Simulation summary

| formula | space group | system | method | remark | result |
|---|---|---|---|---|---|
| NiAl | Pm-3m | W on Ni's site | RPBE | not checked against measurements | defect formation energy relative to the lowest-energy W site at the Ni-rich limit where a native defect becomes spontaneous 1.20 eV; defect formation energy relative to the lowest-energy W site at the Al-rich limit where a native defect becomes spontaneous 0.00 eV; formation energy above that of the most favorable W site, for chemical potentials at the middle of their allowed range 0.29 eV |
| RhAl | Pm-3m | W on Al's site | r²SCAN | not checked against measurements | defect formation energy relative to the lowest-energy W site at the Rh-rich limit where a native defect becomes spontaneous 0.00 eV; defect formation energy relative to the lowest-energy W site at the Al-rich limit where a native defect becomes spontaneous 2.33 eV; formation energy above that of the most favorable W site, for chemical potentials at the middle of their allowed range 0.70 eV |
| Ni2Al3 | P-3m1, trigonal | tungsten interstitial | RPBE | not checked against measurements | defect formation energy relative to the lowest-energy W site at the Ni-rich limit where a native defect becomes spontaneous 0.00 eV; defect formation energy relative to the lowest-energy W site at the Al-rich limit where a native defect becomes spontaneous 0.00 eV; formation energy above that of the most favorable W site, for chemical potentials at the middle of their allowed range 0.00 eV |
| NiSi2 (nickel disilicide) | Fm-3m, cubic | tungsten on the nickel site | RPBE | not checked against measurements; the real crystal may never be dilute in its defects; may not be converged with the cell's size | defect formation energy relative to the lowest-energy W site at the Ni-rich limit where a native defect becomes spontaneous 0.32 eV; defect formation energy relative to the lowest-energy W site at the Si-rich limit where a native defect becomes spontaneous 0.00 eV; formation energy above that of the most favorable W site, for chemical potentials at the middle of their allowed range 0.00 eV |
| Ru2Al3 | I4/mmm, tetragonal | tungsten on the aluminum site, the 4e Al site | RPBE | not checked against measurements | defect formation energy relative to the lowest-energy W site at the Ru-rich limit where a native defect becomes spontaneous 0.50 eV; defect formation energy relative to the lowest-energy W site at the Al-rich limit where a native defect becomes spontaneous 0.50 eV; formation energy above that of the most favorable W site, for chemical potentials at the middle of their allowed range 0.50 eV |
| TaSi2 (tantalum disilicide) | P6_222, hexagonal | tungsten on the silicon site | RPBE | not checked against measurements | defect formation energy relative to the lowest-energy W site at the Ta-rich limit where a native defect becomes spontaneous 0.00 eV; defect formation energy relative to the lowest-energy W site at the Si-rich limit where a native defect becomes spontaneous 5.48 eV; formation energy above that of the most favorable W site, for chemical potentials at the middle of their allowed range 2.66 eV |
| TiSi (titanium monosilicide) | Pnma, orthorhombic | tungsten on the silicon site | r²SCAN | not checked against measurements | defect formation energy relative to the lowest-energy W site at the Ti-rich limit where a native defect becomes spontaneous 0.00 eV; defect formation energy relative to the lowest-energy W site at the Si-rich limit where a native defect becomes spontaneous 6.08 eV; formation energy above that of the most favorable W site, for chemical potentials at the middle of their allowed range 2.57 eV |
| CuAl2 (copper dialuminide) | I4/mcm, tetragonal | tungsten on the aluminum site | GGA-PBEsol | not checked against measurements | defect formation energy relative to the lowest-energy W site at the Cu-rich limit where a native defect becomes spontaneous 0.00 eV; defect formation energy relative to the lowest-energy W site at the Al-rich limit where a native defect becomes spontaneous 0.40 eV; formation energy above that of the most favorable W site, for chemical potentials at the middle of their allowed range 0.00 eV |
| NiSi | Pnma | W on Ni's site | r²SCAN | not checked against measurements | defect formation energy relative to the lowest-energy W site at the Ni-rich limit where a native defect becomes spontaneous 0.02 eV; defect formation energy relative to the lowest-energy W site at the Si-rich limit where a native defect becomes spontaneous 0.00 eV; formation energy above that of the most favorable W site, for chemical potentials at the middle of their allowed range 0.00 eV |
| Al3Ti | I4/mmm | W on Al's site, the 2b Al site, D022 structure | GGA-PBEsol | not checked against measurements | defect formation energy relative to the lowest-energy W site at the Al-rich limit where a native defect becomes spontaneous 2.68 eV; defect formation energy relative to the lowest-energy W site at the Ti-rich limit where a native defect becomes spontaneous 0.19 eV; formation energy above that of the most favorable W site, for chemical potentials at the middle of their allowed range 1.44 eV |
| Al3Sc (scandium trialuminide) | Pm-3m, cubic | tungsten on the aluminum site | RPBE | not checked against measurements | defect formation energy relative to the lowest-energy W site at the Al-rich limit where a native defect becomes spontaneous 1.22 eV; defect formation energy relative to the lowest-energy W site at the Sc-rich limit where a native defect becomes spontaneous 0.00 eV; formation energy above that of the most favorable W site, for chemical potentials at the middle of their allowed range 0.00 eV |
| RuAl | Pm-3m | W on Al's site | GGA-PBEsol | not checked against measurements | defect formation energy relative to the lowest-energy W site at the Ru-rich limit where a native defect becomes spontaneous 0.00 eV; defect formation energy relative to the lowest-energy W site at the Al-rich limit where a native defect becomes spontaneous 0.00 eV; formation energy above that of the most favorable W site, for chemical potentials at the middle of their allowed range 0.00 eV |